| compound | case | theory | remark | surface stress σs parallel to the 5.13 Å side of the cell (+ tensile, − compressive) [N/m] | τ⊥ (surface stress normal to the 5.13 Å cell edge, tension positive) [N/m] | shear surface stress along the 5.13 Å cell edge (absolute value) [N/m] |
|---|---|---|---|---|---|---|
| freestanding ZrO2 membrane with (001) faces and 8 cation layers, derived from the monoclinic P21/c polymorph | bare | r2SCAN+rVV10 | not checked against measurements | 2.86 | 4.55 | 5.23 |